Computed values

DFT-PBEsol run on diopside (CaMgSi2O6) (#15), point defect Zn_Mg, substituted fraction x = 1/4 finished: unit-cell edge length a = 9.793 Å, unit cell dimension b = 8.906 Å, c = 5.265 Å, average distance from the dopant site to its 6 nearest neighbors = 2.100 Å, atomic volume change ΔΩ/Ω_0 = 0.247 %
DFT-PBE run on TiNi3Al2(11-20) (#164), 4.1-Å-thick slab finished: near-Fermi-level density of states (DOS, window half-width ≈ 0.2 eV) = 0.705 states/eV per atom